DFT results

Formula & Space group & Case & Method & Calculated electronic band gap [eV] \\
\hline
MgZr2N3 & Pnma & (001) surface, 14.3 Å film & HSEsol & 0.00 \\
Ba3As2O2Se6 & P-3m1 & - & hybrid DFT (HSE06) & 1.56 \\
ReCr2O6 & P42/mnm & (101) face, 8.0 Å thin film & hybrid DFT (HSE06) & 1.61 \\
Ca2Pd2Cu & - & (100) film, about 7 Å thick (on the ordered crystal's own axes) & hybrid DFT (HSE06) & 0.00 \\